DFT results

Calculations on a slab model of the orthorhombic Pca21 HfO₂ (101) surface (free-standing, 8 cation layers) (clean slab at -1.5% equibiaxial strain, polar axis along [001], surfaces named for the initial (as-cut) polarization direction) with r2SCAN+rVV10 (remark: not checked against measurements; the film left that phase as it relaxed, and what it became depends on the search) yield a mean bond length in cation plane 1 from the P+ surface of 2.058 Å, a mean bond length in cation plane 2 from the P+ surface of 2.093 Å, a mean bond length in cation plane 3 from the P+ surface of 2.104 Å, a mean bond length in cation plane 4 from the P+ surface of 2.093 Å, a mean bond length in cation plane 5 from the P+ surface of 2.092 Å and a mean bond length in cation plane 6 from the P+ surface of 2.105 Å.
Calculations on a perovskite SrTiO₃ supercell of 8 formula units with 2 Ti replaced by In and 1 O removed (lowest-energy config. found, stress = 0, SG P1, pseudocubic a ≤ b ≤ c) with r2SCAN+rVV10 (remark: not checked against measurements) yield a unit-cell edge length a of 3.916 Å, a lattice parameter b of 3.942 Å, a c-axis length of 4.003 Å, a unit-cell volume per formula unit (V/Z) of 61.78 Å^3, an average inter-octahedral bond angle at the shared anions of 167.1 ° and a maximum absolute deviation of the lattice angles α, β, γ from 90° of 0.2 °.
With HSE06 ΔSCF on r2SCAN geometries, we obtain for an In atom (neighbours O at 2.01, 2.06, 2.11 and 2.15 Å; nearest metal Ga at 3.27 Å; 3.5 Å from the defect) at interstitial H (charge +1; as a hydroxyl; nearest metals Ga at 2.4 Å, Ga at 2.7 Å, In at 2.8 Å, Ga at 3.1 Å and Ga at 3.4 Å) in amorphous 3:2:1 indium-gallium-zinc oxide (remark: not checked against measurements; a learned potential made the glass; without the cell's charged background, about 0.2 eV higher per unit of positive charge) an In 3d BE shift vs. mean In BE of the defect-free film of 0.72 eV.
Calculations on the reaction O-H* + Ru(dmpd)2 → O-Ru(dmpd)* + Hdmpd (Ru(dmpd)2 = bis(2,4-dimethylpentadienyl)ruthenium) on β-Si₃N₄(0001) with 6.0 OH/nm² and 6.0 NH/nm² (supercell area 1.50 nm², p_gas = 10 Pa) with transition-state theory on HSE06-D3(BJ)//r2SCAN+rVV10 (remark: not checked against measurements; the slab has a lower form) yield an E_a for desorption of the gaseous product (Arrhenius, 250 °C) of 0.98 eV and a log10 of the rate coefficient for desorption of the gaseous product in s⁻¹ at 250 °C of 10.9.
With transition-state theory on r2SCAN+rVV10, we obtain for the reaction C6H18NSi2* + H2 → SiMe3(NHSiMe3) + H* at a full inhibitor layer of hexamethyldisilazane (bound by SiMe3(NHSiMe3) → Si2C6H18N* + ½ H2; 1.7 per nm²) on pristine TiN(100) (supercell area 1.78 nm², p_gas = 10 Pa) (remark: this method missed its lab check on layers' densities and losses) an Arrhenius activation energy at 250 °C, relative to the adsorbed state of 0.46 eV, a log10(A / s⁻¹) for the reaction from the adsorbed state at 250 °C of 9.4, a log10 of the surface reaction rate constant relative to the adsorbed state, k in s⁻¹, T = 250 °C of 5.0, a log10 k_r (reverse reaction, k_r in s⁻¹) at 250 °C of 8.6, an E_a for desorption of the gaseous product (Arrhenius, 250 °C) of 1.43 eV and a base-10 logarithm of the Arrhenius A factor for release of the gaseous product from the surface, in s⁻¹, at 250 °C of 20.6.
With PBEsol, we obtain for Ta substituting for Sc at the Σ5 (210)[001] symmetric tilt grain boundary in L1_2-Al₃Sc (one impurity atom per 1.12 nm²) (remark: not checked against measurements) a ΔW_sep per solute atom (Rice-Wang), solute at the most stable site of either fracture surface, negative for embrittlement of -0.20 eV.
Calculations on an O atom (bonded to 1 In, 1 Ga and 1 Zn at 1.82 to 2.16 Å) in amorphous 1:3:6 indium-gallium-zinc oxide (quenched, defect-free, sample ID 1) with HSE06 on r2SCAN geometries (remark: such values missed their lab check; a learned potential made the glass) yield a ¹⁷O quadrupole coupling constant (C_Q) of 4.40 MHz.
With r2SCAN-D4//ωB97X-D3(BJ), we obtain for the gas-phase ion-pair formation e⁻ + TiF4(NMe3) → TiF3(NMe3)⁺ + F⁻ + e⁻ (remark: not checked against measurements) an E_th (thermochemical, 0 K) of 8.78 eV.
Calculations on an O atom (of a hydroxyl; neighbours In at 2.10 Å (which has 6 O), In at 2.20 Å (6 O), In at 2.27 Å (6 O); H at 1.037 Å; 1.04 Å from the defect) at interstitial H (charge +1; as a hydroxyl; nearest metals In at 2.5 Å, In at 2.6 Å, In at 2.8 Å, In at 2.9 Å and In at 2.9 Å) in amorphous 10:1:1 indium-gallium-zinc oxide with LAK ΔSCF on r2SCAN geometries (remark: a learned potential made the glass; the structure isn't a minimum in HSE06; includes a lasting rearrangement of the glass; without the cell's charged background, about 0.2 eV higher per unit of positive charge) yield an O 1s BE shift vs. mean O BE of the defect-free film of 0.88 eV.
With RPBE on r2SCAN geometries, we obtain for an Na atom occupying an Ta site in amorphous Ta₇₅Si₂₅ (averaged over sites) (remark: not checked against measurements; a learned potential made the glass; only 1 site gave a value; sites were chosen for an easy hop of the host's atom) a vacancy binding energy, E_b, with a neighbouring Ta vacancy (positive if attractive) of 0.48 eV, a jump barrier into an adjacent tantalum vacancy of 0.12 eV and a relative activation energy for vacancy hopping vs Ta (barrier difference less binding) of -1.14 eV.
Calculations on ZnO in the P63mc structure containing 5.9×10²⁰ silicon impurities per cubic centimeter on 1.39% of the zinc lattice positions (periodic dopants in the neutral charge state, lattice vectors of the r2SCAN-relaxed undoped host, spin-orbit effects omitted) with TASK on r2SCAN geometries (remark: the same calculation in HSE06 missed its lab check) yield a band-filling shift of the absorption edge for as many electrons in the rigid bands of the dopant-free host of 1.281 eV, an optical effective mass of the undoped host in the rigid-band approximation at the same electron concentration of 0.460 mₑ and a bare plasma frequency ω_p of the pristine host under rigid-band n-type doping to the same carrier density of 1.88 eV.
With r2SCAN+rVV10, we obtain for K single atom on pristine 1T-phase PtS₂ monolayer, free-standing (transition-state structure for through-plane migration across the sheet) (remark: the spin state depends on the k-mesh) a K magnetic moment (Hirshfeld) of 0.04 μ_B and a total magnetic moment of 3 μ_B.